Calculated properties

Nb6Co16Si7 in Fm-3m, (110) surface, ending in 2 Co over 2 Nb and, on the other side, ending in Nb2Co8Si3 over 2 Co; r2SCAN; γ_avg 2.56 J/m²; average of the principal surface stresses (mean of both faces, tension positive) 2.2 N/m
antiperovskite Mn3SnN, (111) surface plane, Mn3Sn termination above N and, on the other side, N termination above Mn3Sn; r2SCAN; γ_avg 1.13 J/m²; average of the principal surface stresses (mean of both faces, tension positive) 1.0 N/m
AgCuGa2Se4 in I-4, (110) surface, ending in AgGaSe2 over Se and, on the other side, ending in Se over CuGa; r2SCAN; γ_avg 0.37 J/m²; average of the principal surface stresses (mean of both faces, tension positive) 0.7 N/m
PrV2Al20 in Fd-3m, (111) surface, ending in 3 Al over VAl3 and, on the other side, ending in Pr over 3 Al; r2SCAN; γ_avg 1.07 J/m²; average of the principal surface stresses (mean of both faces, tension positive) 2.5 N/m
CrNiAs2 in Pnnm, (010) surface, ending in 2 As over Cr2Ni2, 2 As, 2 As and Ni and, on the other side, ending in 2 As over Cr2Ni; r2SCAN; γ_avg 0.89 J/m²; average of the principal surface stresses (mean of both faces, tension positive) 0.3 N/m
TiVO3 in R3c, (10-11) surface, ending in half a plane of O over V, O and Ti and, on the other side, ending in half a plane of O over O and Ti; r2SCAN+U; γ_avg 1.97 J/m²; average of the principal surface stresses (mean of both faces, tension positive) -0.8 N/m
Ba14Cu2In4N7 in P2/m, (012) surface, ending in BaCuN2 over Ba and, on the other side, ending in Ba over Ba, Ba and BaN; r2SCAN+rVV10; γ_avg 0.47 J/m²; average of the principal surface stresses (mean of both faces, tension positive) 0.7 N/m
CdSnAsP in R3m, (0001) surface plane, Cd termination above P and, on the other side, As termination above Sn; r2SCAN+rVV10; γ_avg 0.46 J/m²; average of the principal surface stresses (mean of both faces, tension positive) 0.1 N/m
Be2Si2As3P in C2, (11-1) surface plane, BeAs termination above SiAs and, on the other side, BeSiAsP termination above SiAs; r2SCAN; γ_avg 1.05 J/m²; depth of empty surface states below the conduction band minimum 0.64 eV; average of the principal surface stresses (mean of both faces, tension positive) 0.7 N/m
B2 PdCu in Pm-3m, (111) surface, ending in Pd over Cu and, on the other side, ending in Cu over Pd; r2SCAN; γ_avg 1.91 J/m²; average of the principal surface stresses (mean of both faces, tension positive) 1.2 N/m
Sr4ZrTi3O12 in P4/mmm, (100) surface, ending in Sr4O4 over ZrTi3O8 and, on the other side, ending in ZrTi3O8 over Sr4O4; r2SCAN; γ_avg 1.11 J/m²; energy of filled surface states above the top of the valence band 1.00 eV; average of the principal surface stresses (mean of both faces, tension positive) 2.0 N/m
CsCl-type HoHg, (111) surface plane, Ho termination above Hg and, on the other side, Hg termination above Ho; r2SCAN; γ_avg 1.17 J/m²; average of the principal surface stresses (mean of both faces, tension positive) 1.3 N/m
AgCd2GaO4 in I-42m, (110) surface, ending in AgGaO2 over O and, on the other side, ending in O over 2 Cd; r2SCAN; γ_avg 1.04 J/m²; average of the principal surface stresses (mean of both faces, tension positive) -0.2 N/m
BaIrP in P2_13, (111) surface plane, Ir termination above 3 P and, on the other side, Ba termination above P; r2SCAN; γ_avg 1.04 J/m²; average of the principal surface stresses (mean of both faces, tension positive) 0.2 N/m
AgGaTeS in I2_12_12_1, (110) surface plane, AgGaTe2 termination above S and, on the other side, S termination above AgGa; r2SCAN+rVV10; γ_avg 0.45 J/m²; average of the principal surface stresses (mean of both faces, tension positive) 0.6 N/m
NdCu4Al8 in I4/mmm, (101) surface plane, a half-occupied layer of Al termination above Al and Cu2Al2 and, on the other side, a half-occupied layer of Al termination above NdCu2Al2; r2SCAN; γ_avg 1.27 J/m²; average of the principal surface stresses (mean of both faces, tension positive) 1.7 N/m